Computed values

With transition-state theory on r²SCAN+rVV10, we obtain for the reaction Mo(CO)6 → MoC6O6* (in which the surface's Si-N bond parts) on a-Si<sub>3</sub>N<sub>4</sub> with 4.3 F/nm² and 4.3 NH/nm² (supercell area 1.16 nm², p<sub>gas</sub> = 10 Pa) (remark: this method missed its lab check on sticking probabilities; its edge-sharing tetrahedra may be unusually reactive; one patch of a glass that a learned potential made; the slab has a lower form; with estimated vibrations) a log10 of the site-normalized net reaction rate in s⁻¹ at 150 °C, with competing channels neglected of -17.9, a log10 of the site-normalized net reaction rate in s⁻¹ at 250 °C, with competing channels neglected of -14.5, a log10 of the site-normalized net reaction rate in s⁻¹ at 350 °C, with competing channels neglected of -12.1 and a log10 of the site-normalized net reaction rate in s⁻¹ at 450 °C, with competing channels neglected of -10.5.
With RPBE//rev-vdW-DF2, we obtain for COH(a) → CO(a) + H(a) on NiSi(111)-Ni/Si (remark: not checked against measurements) a ΔE<sub>r</sub> (each adsorbed species calculated separately) of -1.10 eV.
With r2SCAN, we obtain for an interfacial Si dangling bond with two Si and one O neighbours at SiO<sub>2</sub> on Si<sub>0.75</sub>Ge<sub>0.25</sub>(001) coherently strained to Si (0.7 Å into the Si0.75Ge0.25 from interface 2, total charge 0, reaction: Si• + H2O → Si-OH + H) (remark: one path at one site in one model; the released atom ends up bonded, not free; only H's modes are counted, with one too many at the saddle; not checked against measurements) a ΔZPE of the forward barrier for H of 0.004 eV, a zero-point energy correction to the forward activation energy, with deuterium of 0.003 eV, a zero-point correction to the reverse barrier with hydrogen of 0.088 eV, a change in reverse barrier height due to zero-point energy, D case of 0.062 eV, a zero-point energy contribution to ΔE of reaction, with hydrogen of -0.084 eV and a zero-point vibrational energy (ZPVE) correction to the energy of reaction, deuterium case of -0.059 eV.
Calculations on Cu on the Al site at the (101)[010] symmetric tilt grain boundary of θ-CuAl<sub>2</sub> (solute coverage 4.34 atoms/nm²) with PBEsol + Landauer transport (remark: the same calculation in r2SCAN missed its lab check on pure metals' clean boundaries; a lower structure of the clean boundary exists; may not be converged) yield a RA_doped − RA_clean of -0.092 fΩ m², a RA product of 0.546 fΩ m², an average electron reflection coefficient of 35.6 % and a Landauer G/A of 0.6517 ×10¹⁵ S/m².
Calculations on a surface Mo atom (bonded to 10 Mo, and to O of the adsorbate; level with the adsorbate-free surface's top heavy atom; one of 2 alike) beside intact adsorbed acetone on bare Mo(110) surface (adsorption density 0.89 nm⁻²) with PBEsol ΔSCF on r²SCAN+rVV10 geometries yield a Mo 3d5/2 BE (vs. E<sub>F</sub>, one-point calibration to experiment) of 227.82 eV and a molybdenum 3d5/2 core-electron binding energy shift (ΔCEBE) from the same level in the substrate of -0.07 eV.
Calculations on the aqueous oxidation of the Si-Si bond of Si(SiH3)(PH2)(OH)-SiH3 (a cluster model of silicon with phosphorus) by HO2⁻ (3 additional explicit water molecules, 1 M etchant, stepwise oxidation) with ωB97M-V/SMD//B3LYP-D4 (remark: this method missed its lab check) yield a Gibbs free energy barrier at 25 °C (largest rise from the reactants or any preceding minimum) of 36.4 kJ/mol, a base-10 logarithm of the per-bond Eyring rate in s⁻¹ at 25 °C and an etchant concentration of 1 mol L⁻¹ of 6.4 and an Eyring log(k<sub>2</sub>/M⁻¹ s⁻¹) per bond at 25 °C and infinite dilution of 9.2.
Calculations on the Σ29 (520)[001] symmetric tilt grain boundary in fluorite NiSi2 with RPBE (remark: not checked against measurements; a lower structure may exist; may depend on the cell's size) yield a GBE (grain boundary energy) of 0.870 J m⁻².
With r²SCAN on HSE06 geometries, we obtain for Hf-site Ta (Ta<sub>Hf</sub>) in monoclinic HfO<sub>2</sub> [P2<sub>1</sub>/c, No. 14] (charge -1, spin 1, about C1 symmetry, nucleus: Hf with 7 O at 2.04 to 2.26 Å, 3.39 Å from the atom with the most spin) a Voronoi atomic spin population ρ of 0.023 electrons.
With r²SCAN+rVV10, we obtain for rearranged amorphous SiO<sub>2</sub> with free OH groups after adsorption of 4.1 HCl/nm² (cell area 1.45 nm²) (remark: a rebuilt layer, which a real surface needn't reach; from a provisional projection; one patch of a glass that a learned potential made) an initial mean ICOHP of intact Si–O backbonds, surface Si later bonded to 1 added Cl of -8.73 eV and a final-state average ICOHP of the unbroken back bonds to O of surface Si atoms having 1 added Cl neighbors of -8.86 eV.
With ωB97M-V//ωB97X-D3(BJ), we obtain for the gas-phase abstraction HfI4 + CH3 → HfI3 + CH3I (remark: this method missed its lab check on activation energies; the saddle lies below the separated products; part of the path wasn't followed, so the barrier may be higher; strong spin-orbit coupling is left out) a transition-state enthalpy at 298 K (relative to the separated reactants, doublet path) of 58.2 kJ/mol.
Calculations on the decomposition of surface-bound RuO<sub>4</sub> to surface-bound RuO<sub>3</sub> and O on Ru(10-15) already carrying 8.9 O adatoms per nm² (A = 1.35 nm²) with harmonic transition-state theory on r²SCAN+rVV10//rev-vdW-DF2 (remark: the same calculation in rev-vdW-DF2 missed its lab check on clean surfaces' barriers; the layer rearranges into a higher form than its reference, and a lower one may exist; the barrier may be too high, as the path starts above the reactants' lowest state; the search may have missed a lower arrangement of the layer; the saddle is mainly another motion than the bond's breaking; may be too fast, as any rise to the separated fragments isn't counted) yield a log10(k<sub>f</sub>/s⁻¹) at 200 °C of 5.2, a log10(k<sub>f</sub>/s⁻¹) at 300 °C of 6.6 and a log10(k<sub>f</sub>/s⁻¹) at 400 °C of 7.6.
Calculations on the gas-phase dissociative electron attachment e⁻ + Si(OH)(OMe)2 → Si(OMe)2 + OH⁻ with r²SCAN-D4//ωB97X-D3(BJ) (remark: not checked against measurements) yield a thermochemical threshold E<sub>th</sub>(0 K) of 1.94 eV.
With PBEsol, we obtain for the Ruddlesden-Popper phase Sr<sub>2</sub>TiO<sub>4</sub> ((001) film clamped to the lattice of SrMoO3, space group Fmm2, the ideal Ruddlesden-Popper cell's axes a ≤ b, single domain at 0 K and fixed strain) (remark: the same calculation in r2SCAN+rVV10 missed its lab check; functionals disagree on how polar it is; the cell is polar, so this may be a frozen ferroelectric's response; its symmetry isn't settled) a large-signal out-of-plane permittivity over ±1 MV/cm of 17.9, a through-thickness polarization induced by a 1 MV/cm field of 1.49 μC/cm² and an electrostatic energy density stored at 1 MV/cm along the film normal of 0.75 J/cm³.
Calculations on an O atom (neighbours Ga at 1.82 Å (which has 5 O), In at 2.04 Å (5 O), In at 2.12 Å (6 O); 2.85 Å from the defect) at interstitial H (charge -1; as H on metal; nearest metals In at 2.0 Å, In at 2.0 Å, In at 2.8 Å, In at 2.9 Å and In at 3.0 Å) in non-crystalline In–Ga–Zn oxide with [In]:[Ga]:[Zn] = 3:1:1 with r2SCAN (remark: such values missed their lab check; a learned potential made the glass; usually not the lowest form at this charge; includes a lasting rearrangement of the glass; the sign means little, as η is near 1) yield a ¹⁷O quadrupolar coupling constant C_Q of 4.59 MHz and an asymmetry parameter of the nuclear quadrupole interaction of 0.91.
Calculations on the aqueous cleavage of the In-N bond of [In(OH)3-NH2]⁻ (a cluster model of InN in an alkali) by HF2⁻ (3 further explicit waters, etchant at 1 mol/L, a path on which the metal first binds the new group) with ωB97M-V/C-PCM//B3LYP-D4 (remark: this method missed its lab check; continuum solvation is poor at so high a charge; includes the metal's uptake of water; the metal may hold too few waters) yield a ΔG(separated reactants → product complex) at 25 °C of -62.4 kJ/mol.
Calculations on an extra Cu atom in borophosphosilicate glass with three B and two P to 14 Si (charge +1, mean over cells) with PBEsol on r²SCAN geometries (remark: not checked against measurements; the glass is a bond-switching model; a lower path may be missing) yield a diffusion barrier for 10 Å of travel starting at the global-minimum site of 1.66 eV.
With r²SCAN+rVV10, we obtain for an unsupported (11-20) nanosheet of 10 cation layers taken from the wurtzite polymorph of AlN (P6_3mc) (with 3 adsorbed H<sub>2</sub>O per face in a 27 Å² surface unit cell) (remark: not checked against measurements) a mean bond length of NH bound to 3 cations (inside the film) of 1.88 Å and a mean Bader charge of NH bound to 3 cations (inside the film) of -1.63 e.
With r²SCAN + SOC + Boltzmann transport with a constant mean free path, we obtain for L12 TaIr<sub>3</sub> (structure optimized with r2SCAN) (remark: the same calculation in r2SCAN missed its lab check) a n<sub>H</sub>(295 K) from the magnitude of the mean Hall coefficient of 9.55 ×10²² cm⁻³ and a Hall mobility per nanometre of carrier mean free path (T = 295 K) of 0.453 cm2/V·s.
Calculations on an O atom (bonded to 1 In, 1 Ga and 1 Zn; 3.08 Å from the defect) at an O vacancy holding two H (charge 0; as two H on metals; the missing O was bonded to 2 In and 1 Zn; nearest metals In at 2.0 Å, In at 2.1 Å, Zn at 2.2 Å, Ga at 2.9 Å and Zn at 3.3 Å) in a-InGaZnO<sub>4</sub> (cooling rate 3 K/ps) with LAK on r²SCAN geometries (remark: such values missed their lab check; a learned potential made the glass) yield a ¹⁷O quadrupolar coupling constant C_Q of -3.00 MHz.
Calculations on ZrO<sub>2</sub> with the monoclinic P21/c crystal structure (epitaxially strained to the (101) plane of the polar phase at +1% biaxial strain, in its own lowest-energy orientation) with r²SCAN+rVV10 yield a mean net Bader charge of Zr of 2.68 e and a mean net Bader charge of O of -1.34 e.
With rev-vdW-DF2//r²SCAN+rVV10, we obtain for the etch step CH2F2(g) → CH2F (on 1 O) + F (on 1 Al) (CH2F2 breaking its C-F bond) on Al<sub>2</sub>O<sub>3</sub>(0001) (α phase, clean surface) (in-plane cell area of 1.37 nm²) (remark: not checked against measurements) an E<sub>a</sub> (from the adsorbed state) of 0.70 eV, a transition state energy E<sub>TS</sub> referenced to the free reactants of -0.10 eV and a ΔE‡_rev of 1.82 eV.
Calculations on wurtzite ZnO with Ca on 41.7% of the cation sites (stress-free, one quasi-random Zn28Ca20O48 cell) with r²SCAN+rVV10 yield a mean Z* of Zn normal to the c axis of 2.05 e, a mean transverse (Born) effective charge Z*<sub>T</sub> of Zn for displacement and polarization along c of 2.00 e, a mean Z* of Ca normal to the c axis of 2.20 e, a mean transverse (Born) effective charge Z*<sub>T</sub> of Ca for displacement and polarization along c of 2.33 e, a mean Z* of O normal to the c axis of -2.11 e and a mean transverse (Born) effective charge Z*<sub>T</sub> of O for displacement and polarization along c of -2.14 e.
With CCSD(T) with measured sublimation enthalpies and rev-vdW-DF2's formation energy of the solid, we obtain for the reaction RuH2(PF3)4(g) + SiH3N(CH3)2(g) → RuSi(s) + 4 PF3(g) + CH3NCH2(g) + 3 H2(g) an enthalpy of reaction at 298 K of 2.19 eV.
Calculations on the elementary step CCHCHC* → CHCHC* + C* on the Si-terminated (111) surface of C54-TiSi<sub>2</sub> with optB88-vdW//rev-vdW-DF2 (remark: not checked against measurements; the surface itself rearranges) yield a ΔE<sub>r</sub> (each adsorbed species calculated separately) of -0.09 eV.
Calculations on a threefold-coordinated In atom (two As neighbors, one O neighbor, one dangling bond) near the HfO<sub>2</sub>/In-terminated InAs(001) interface (0.3 Å into the InAs from interface 1, the upper cation-terminated (001) face of InAs against HfO2, total charge 0, reaction: In• + HF → In-F + H) with r²SCAN+rVV10 + transition-state theory with a kT/h prefactor (remark: one path at one site in one model; the released atom ends up bonded, not free; not checked against measurements) yield a log10(k<sub>f</sub>/s⁻¹) with zero-point energy correction at 125 °C of 9.5, a log10(k<sub>f</sub>/s⁻¹) with zero-point energy correction at 400 °C of 11.1, a log10 of the ZPE-corrected reverse rate constant in s⁻¹ at 125 °C of 4.0 and a log10 of the ZPE-corrected reverse rate constant in s⁻¹ at 400 °C of 7.9.
With HISS, we obtain for an O vacancy with added NH near the interface of amorphous HfO2 on amorphous InGa3Zn2O8 (0.7 Å into the amorphous InGa3Zn2O8 from interface 1) (remark: one site in one model; the passivant doesn't stay bonded at the defect; includes a wider rearrangement of the stack; the same calculation in HSE06 missed its lab check) an ε(+4/0) − E<sub>VBM</sub>, a-InGa<sub>3</sub>Zn<sub>2</sub>O<sub>8</sub> of 2.59 eV.
Calculations on the reaction Pt(CH3)(cod)* → Pt(cod)* + CH3* on Si-terminated PtSi(011) (axes b < a < c) (cod: 1,5-cyclooctadiene) with rev-vdW-DF2 yield a breaking Pt-C bond distance at the TS of 2.40 Å, a magnitude of the imaginary vibrational wavenumber at the saddle point, slab kept rigid of 81 cm-1, a total net Bader charge of the adsorbed species in the TS geometry of -0.79 e and a zero-point energy correction to the forward activation energy of -0.03 eV.
Calculations on the gas-phase reaction SnH2Cl2 → SnH2Cl + Cl with PBE0-D3(BJ) yield a d(Sn-Cl) to the leaving ligand in the reactant of 2.319 Å, a summed Wiberg-Mayer bond order to the departing ligand of 0.84, a relaxed force constant of the cleaved bond, before cleavage of 230 N/m, an atoms-in-molecules (AIM) charge on the leaving ligand in the reactant of -0.58 e and a ΔE<sub>elec</sub> for dissociation into unrelaxed fragments of 390 kJ/mol.
Calculations on the product complex of the gas-phase reaction Si(CH3)2(N(CH3)2)2 + Si(O)(OSiH3)3 → Si(CH3)2(N(CH3)2)(N(CH2)(CH3)) + Si(OH)(OSiH3)3 (doublet; second reactant: a molecular model of a non-bridging oxygen, which is an Si-O radical; surface modeled: silica) with ωB97X-D3(BJ) yield a C-H internuclear distance for the bond broken in going from reactants to products of 2.44 Å, a C–H Mayer BO (bond cleaved in the reaction) of 0.00, an O–H distance (bond formed in the reaction) of 0.98 Å and an O-H MBO (bond formed on reaction) of 0.88.
Calculations on gaseous Mo(CO)(NO)⁺ (triplet, cation of: carbonyl(nitrosyl)molybdenum) with ωB97M-V//ωB97X-D3(BJ) (remark: the singlet is spin-contaminated, so the true gap may differ much; spin-contaminated) yield a relative electronic energy of the singlet (triplet = 0) of 0.21 eV.
Calculations on the initial uptake of bis(ethylcyclopentadienyl)ruthenium after the inhibitor aniline (100 Pa; a layer with a one-molecule gap in each cell wherever it stays) on wurtzite CoO(0001) with 5.7 bridging OH per nm² (a model of cobalt's native oxide) versus methylated amorphous SiO2 (a model of SiOCH), with 2.8 Si-CH3 and 1.4 OH per nm² (precursor pressure of 10 Pa) with transition-state theory on r²SCAN+rVV10 (no better than guessing on published processes) (remark: this method missed its lab check on sticking probabilities; first steps on ideal surfaces, not a film's selectivity; one patch of a glass that a learned potential made; the limits are for a further step that takes 1 s or no time; the slab may have a lower form; this approach missed its lab check on selectivity; uptake on SiOCH is rough; uptake on oxidised Co is rough) yield a log₁₀ of uptake rate on oxidized Co over SiOCH (lower limit, 150 °C) of -5.7 and an upper bound of the log10 uptake-rate ratio of oxidised Co to SiOCH at 150 °C of -1.8.
With PBEsol, we obtain for a vacant Co site (Va<sub>Co</sub>) in Co1 Si2 [Fm-3m, No. 225] (remark: the same calculation in r2SCAN missed its lab check on diffusion in compounds) a diffusion barrier of 2.55 eV and an E<sub>a</sub> of diffusion including the defect formation energy, stoichiometric compound at 300 °C of 3.27 eV.